the reaction InH2(PH3)(g) + e⁻ → InH2⁻(g) + PH3⁺(g) + e⁻ was studied in r²SCAN-D4//ωB97X-D3(BJ) (remark: not checked against measurements), where its thermodynamic threshold (T = 0 K) equals 8.76 eV.